First-principles data

With HSE06 on r2SCAN+rVV10 geometries, we obtain for a vacuum-separated ZrO2 (110) slab containing 6 cation planes and constructed from the tetragonal structure (space group P42/nmc) (indexed using lattice parameters 3.6, 3.6 and 5.2 Å, applied biaxial strain of -3%, nothing adsorbed) (remark: this method missed its lab check; it may have no barrier to the lower form; only metastable; the k-mesh can miss a band edge) an ionisation energy (from the bulk band edge, mean of both faces) of 9.03 eV.

Calculations on a Pca2_1 HfO2 (001) slab in vacuum (3 cation layers) (1 O²⁻ relocated to the positive face from the negative face for every 52 Å², 1 by 2 surface cell, polar direction parallel to c) with HSE06 on r2SCAN+rVV10 geometries (remark: this method missed its lab check; it may have no barrier to the lower form; only metastable; the k-mesh can miss a band edge) yield an ionisation energy (from the bulk band edge, polarization's positive face) of 9.46 eV and an ionisation energy (from the bulk band edge, polarization's negative face) of 8.62 eV.

With r2SCAN+rVV10, we obtain for a Pca2_1 Hf0.5Zr0.5O2 (111) slab in vacuum (5 cation layers) (polarization along the c axis, alternating Hf/Zr layers, per 45 Å² surface cell: 4 adsorbed H2O per side, 1 H⁺ moved from the positive to the negative side) (remark: not checked against measurements; some molecules are loosely bound and turn easily; sensitive to the arrangement of H; the k-mesh can miss a band edge) an ionisation energy (polarization's positive face) of 6.00 eV, an ionisation energy (polarization's negative face) of 5.32 eV, an electron affinity (polarization's positive face) of 1.38 eV, an electron affinity (polarization's negative face) of 0.70 eV and a calculated band gap (counting any surface states) of 4.61 eV.